| Formula | Symmetry | Case | Theory | Substitutional energy [eV] |
|---|---|---|---|---|
| Ti2Si3C5 | Cm | N substituting for C (site 1 of 5), 1 in 15 | MACE-MPA-0 (machine-learned potential) | -2.7 |